First-principles data

Cs₂SeF₄Cl₂ [I4/m] / GGA-PBEsol / a 7.239 Å / lattice constant c 9.765 Å / density ρ 3.191 g/cc / mean NN distance 2.280 Å / shortest interatomic distance d_min 1.930 Å
Hf3Zr3NiSb2 [P31m] / r2SCAN meta-GGA / a 7.712 Å / lattice constant c 3.656 Å
PtRh₃ [P6₃/mmc] / r2SCAN meta-GGA / a 5.422 Å / lattice constant c 4.451 Å / density ρ 14.77 g/cc / mean NN distance 2.697 Å / shortest interatomic distance d_min 2.692 Å
Ga3Al2P2As3 [C2], Sn substituting for Ga (next to 3 As and 1 P), 1 in 9 / r2SCAN meta-GGA / a 12.53 Å / lattice parameter b 5.620 Å / lattice constant c 8.892 Å / average distance from the impurity site to the 4 nearest atoms 2.624 Å / per-atom volume change ΔV/V0 1.956 %